DFT results

Task: estimate the HSE06 (partly with r2SCAN force constants) + T-matrix and Boltzmann transport result for H at an interstitial site in diamond (carbon) (neutral, 1 unpaired electron, 1e20 defects/cm³) (remark: the same calculation in r2SCAN missed its lab check; leaves out scattering by the defect's spin or reorientation; from a small supercell, whose images affect the defect strongly).
Answer: lattice contribution to thermal conductivity at 300 K including boundary scattering with Lb = 20 nm 69.8 W/mK, lattice contribution to thermal conductivity at 300 K including boundary scattering with Lb = 100 nm 225 W/mK and lattice contribution to thermal conductivity at 300 K including boundary scattering with Lb = 1000 nm 630 W/mK

Task: estimate the PBEsol (partly with r2SCAN force constants) + T-matrix and Boltzmann transport result for Zn-site Ni in zincite (zinc oxide) (charge +1, 3 unpaired electrons, no free-carrier scattering, 1e20 defects/cm³, averaged over directions) (remark: the same calculation in r2SCAN missed its lab check on dopants that give free carriers; the defect's scattering is probably a little low; leaves out scattering by the defect's spin or reorientation).
Answer: lattice contribution to thermal conductivity at 300 K including boundary scattering with Lb = 20 nm 9.78 W/mK, lattice contribution to thermal conductivity at 300 K including boundary scattering with Lb = 100 nm 19.2 W/mK and lattice contribution to thermal conductivity at 300 K including boundary scattering with Lb = 1000 nm 32.0 W/mK

Q: What does PBEsol (partly with r2SCAN force constants) + T-matrix and Boltzmann transport give for As-site Sb in zincblende boron arsenide (neutral, 1e20 defects/cm³) (remark: the same calculation in r2SCAN missed its lab check)?
A: The lattice thermal conductivity at 300 K with defect scattering from the mass difference only is 226 W/mK and the lattice thermal conductivity at 300 K with defect scattering from force-constant changes only is 659 W/mK.

Task: estimate the r2SCAN + T-matrix and Boltzmann transport result for O-site C in monoclinic hafnium oxide (P2₁/c, monoclinic) (threefold O site, charge -2, no free-carrier scattering, 1e20 defects/cm³, averaged over directions) (remark: this method missed its lab check on dopants that give free carriers; the defect's scattering is probably a little low; the host's anharmonic force constants fit less well than usual).
Answer: lattice contribution to thermal conductivity at 300 K including boundary scattering with Lb = 20 nm 4.82 W/mK, lattice contribution to thermal conductivity at 300 K including boundary scattering with Lb = 100 nm 7.20 W/mK and lattice contribution to thermal conductivity at 300 K including boundary scattering with Lb = 1000 nm 9.88 W/mK